{"compound": "aqueous oxidation of the Si-Si bond of SiF-Si under the dimer of a nine-atom cage cut from Si(100) and capped with H (a cluster model of silicon) by peracetic acid", "system": "3 further explicit waters, etchant at 1 mol/L, multistep oxidation", "method": "r2SCAN-D4/SMD//B3LYP-D4", "remark": "this method missed its lab check", "G(reactant complex) − G(separated reactants) at 25 °C [kJ/mol]": 27.8, "Gibbs energy of activation for TS1 measured from the separated reactants (Si-O formation and H transfer, 25 °C) [kJ/mol]": 58.6, "G_rel of the intermediate (adduct, 25 °C, separated reactants as reference) [kJ/mol]": 55.1, "Gibbs free energy of TS2 (Si–O formation, Si–Si and O–O cleavage, H transfer) relative to the separated reactants at 25 °C [kJ/mol]": 46.7, "ΔG of the product complex vs. separated reactants (25 °C) [kJ/mol]": -474.2}
{"compound": "MoO2(acac)2 adsorbed on Mo(111)", "system": "acac: acetylacetonate", "method": "detailed balance with unit sticking on r2SCAN+rVV10//rev-vdW-DF2", "remark": "the same calculation in rev-vdW-DF2 missed its lab check on binding energies; some starts fell apart, so it may be short-lived", "base-10 logarithm of the desorption rate constant in s⁻¹ at 200 °C": -61.1, "base-10 logarithm of the desorption rate constant in s⁻¹ at 300 °C": -46.5, "base-10 logarithm of the desorption rate constant in s⁻¹ at 400 °C": -36.3}
{"compound": "gas-phase reaction BCl2(NHEt) → BHCl2 + HN=CHMe", "method": "CCSD(T)//PBE0-D3(BJ)", "remark": "not checked against measurements", "one-step activation enthalpy at 298 K [kJ/mol]": 246.6}
{"compound": "an O vacancy with added 2 F near the interface of SiO2 on Si(001) (model 2)", "system": "0.2 Å into the amorphous SiO2 from interface 1", "method": "HSE06", "remark": "one site in one model", "integrated spin density in charge state 0 [μ_B]": 0.00}
{"compound": "Rh(211) with adsorbed PO", "method": "RPBE//rev-vdW-DF2", "remark": "the same calculation in rev-vdW-DF2 missed its lab check", "E_form (ref. H2O(g), PH3(g), H2(g)) [eV]": -1.95}
{"compound": "TiSi2", "space_group": "Fddd", "system": "0.2 at.% excess Ti, with a the shortest axis and c the longest", "method": "r2SCAN + transition-state theory with r2SCAN vibrations", "remark": "this method missed its lab check on diffusion in compounds; leaves out a mechanism that could be faster; a lower path may exist", "E_a of Ti net-transport diffusivity (not tracer) at 300 °C, ∥ c [eV]": 3.27, "lg D of Ti parallel to c at 100 °C, mass-transport diffusivity rather than tracer diffusivity, D in cm² s⁻¹": -45.7, "lg D of Ti parallel to c at 300 °C, mass-transport diffusivity rather than tracer diffusivity, D in cm² s⁻¹": -30.3, "lg D of Ti parallel to c at 400 °C, mass-transport diffusivity rather than tracer diffusivity, D in cm² s⁻¹": -26.0, "D_0,c(Ti), net-transport diffusivity, not tracer [cm²/s]": 0.03, "activation volume of the non-tracer, net-transport diffusivity of Ti in the [001] direction [atomic volumes]": 0.50}
{"compound": "the reaction chain-C6* → 2 CCC* on Ru(0001)", "system": "chain-C6: a chain of bare carbon atoms", "method": "harmonic transition-state theory on RPBE//rev-vdW-DF2", "log10 k_fwd (s⁻¹) at 200 °C": 0.0, "log10 k_fwd (s⁻¹) at 300 °C": 2.1, "log10 k_fwd (s⁻¹) at 400 °C": 3.6, "common logarithm of the rate constant of the back reaction in s⁻¹ per site, at 300 °C and unit coverages": -1.1}
{"compound": "gas-phase dissociative electron attachment e⁻ + Ir(CNMe) → Ir + CNMe⁻ (as loosely held pieces)", "system": "CNMe: methyl isocyanide", "method": "PBE0-D3(BJ)//ωB97X-D3(BJ)", "remark": "not checked against measurements", "0 K thermochemical limit for the reaction [eV]": 3.16}
{"compound": "alpha-gallium oxide", "space_group": "R-3c, #167", "system": "substitutional P impurity at the Ga site, neutral, averaged over directions", "method": "r2SCAN + T-matrix and Boltzmann transport", "remark": "this method missed its lab check", "defect density required to reduce the lattice thermal conductivity by 10% at 300 K [per cm³]": 7.2e+19}
{"compound": "nickel disilicide", "space_group": "Fm-3m, #225", "system": "Ni antisite on the Si site", "method": "PBEsol + dilute-defect thermodynamics", "remark": "not checked against measurements; the real crystal may never be dilute in its defects", "effective energy of formation of the defect at low temperature, stoichiometric crystal [eV]": 0.97}
{"compound": "monoclinic (P21/c) HfO2 with La on 6.25% of the cation sites, Y on 6.25% of the cation sites and compensating vacancies on 3.12% of the O sites", "system": "stress-free, one quasi-random Hf28La2Y2O62 cell", "method": "PBEsol", "remark": "not checked against measurements", "ε_∞ (mean)": 4.88}
{"compound": "SiH3 adsorbed on OH-terminated amorphous HfO2 (6.7 OH nm⁻²)", "system": "coverage 0.84 per nm², intact", "method": "rev-vdW-DF2//r2SCAN+rVV10", "remark": "not checked against measurements; one small patch, and a learned potential made the glass", "adsorption energy (negative if bound) [eV]": -0.82}
{"compound": "gas-phase silyl group transfer between MoBr4 and Si2H6 producing Mo(SiH3)Br3 and SiH3Br", "method": "r2SCAN-D4//ωB97X-D3(BJ)", "remark": "not checked against measurements", "molar reaction enthalpy Δ_rH at T = 298 K [kJ/mol]": 16.8}
{"compound": "Al(C2H5)2Cl adspecies on the Al termination of Al3Ti(110)", "method": "r2SCAN+rVV10//rev-vdW-DF2", "remark": "the same calculation in rev-vdW-DF2 missed its lab check on binding energies; some starts fell apart, so it may be short-lived", "adsorption Gibbs free energy ΔG_ads(T, p) at T = 200 °C and p = 10 Pa, harmonic approximation [eV]": 0.02, "adsorption Gibbs free energy ΔG_ads(T, p) at T = 300 °C and p = 10 Pa, harmonic approximation [eV]": 0.29, "adsorption Gibbs free energy ΔG_ads(T, p) at T = 400 °C and p = 10 Pa, harmonic approximation [eV]": 0.56}
{"compound": "diamond (carbon)", "system": "N interstitial, charge 0, spin 1/2, about C2v symmetry, nucleus: C with 4 C at 1.50 to 1.55 Å, 3.54 Å from the atom with the most spin, mean of 4 alike", "method": "PBEsol on HSE06 geometries", "¹³C isotropic hyperfine parameter a_iso [MHz]": 10.4, "dipolar ¹³C hyperfine coupling constant T (A∥ = a_iso + 2T) [MHz]": 1.21, "Voronoi atomic spin population ρ [electrons]": 0.009}
{"compound": "4H-SiC", "space_group": "P63mc", "system": "N on C's site next to a vacancy of C, 4H polytype, charge 0, spin 1/2, on the hexagonal site of C and the quasi-cubic site of C, about Cs symmetry, nucleus: N with 3 Si at 1.79 to 1.80 Å, part of the defect, 3.62 Å from the atom with the most spin", "method": "HSE06", "¹⁴N isotropic hyperfine coupling constant [MHz]": -2.42, "b(¹⁴N) in A∥ = a + 2b [MHz]": -0.20, "¹⁴N nuclear quadrupole coupling constant [MHz]": -1.88, "asymmetry of the EFG tensor": 0.08, "Voronoi atomic spin population ρ [electrons]": -0.005, "net s-electron spin within the atom's projector augmented-wave sphere [electrons]": -0.001}